[r2SCAN meta-GGA] CaYAuZn (P4mm): states at the Fermi level = 0.57 per eV per atom